Compound; System; Method; Number of surviving Sb vacancies; Number of surviving Te vacancies; Residual misplaced atom count (interstitial, shifted or anti-site); Number of atoms that replaced another atom of the same element; Distance between the initial and final positions of the primary knock-on atom (PKA) [Å]
Sb2Te3; recoiling Te atom, tetradymite structure, bonded to 3 Sb, 140-atom cell at 0 K, at r2SCAN+rVV10's lattice, kicked about 3° off the line of one of its bonds, away from that neighbour, 86° from pointing at a bonded neighbour, 122° from the c axis, on a line that passes 1.2 Å from the Te atom 3.7 Å ahead, one trajectory after a recoil of 11.9 eV; r²SCAN molecular dynamics; 0.00; 1; 2; 0.00; 3.5